amorphous InGaZnO$_{4}$ with a low mass density of 5.24 g cm⁻³, O atom (bonded to 2 In and 1 Ga; 3.68 Å from the defect) at an O vacancy holding one H (charge -1; as H on metal; the missing O was bonded to 2 In and 2 Zn; nearest metals In at 1.5 Å, In at 2.1 Å, Zn at 2.5 Å, Zn at 2.6 Å and Ga at 3.9 Å)
functional: HSE06 on r2SCAN geometries
remark: such values missed their lab check; a learned potential made the glass; metals trap two of the electrons, and in HSE06 such forms are almost never as stable as charge +1
NQCC C_Q for ¹⁷O: 4.78 MHz

amorphous Ga$_{2}$O$_{3}$, O atom (bonded to 3 Ga; 3.05 Å from the defect) at interstitial H (charge -1; as H on metal; nearest metals Ga at 1.5 Å, Ga at 2.9 Å, Ga at 2.9 Å, Ga at 3.0 Å and Ga at 3.3 Å)
functional: DFT (r2SCAN)
remark: such values missed their lab check; a learned potential made the glass; usually not the lowest form at this charge
NQCC C_Q for ¹⁷O: 5.96 MHz
EFG asymmetry parameter η: 0.39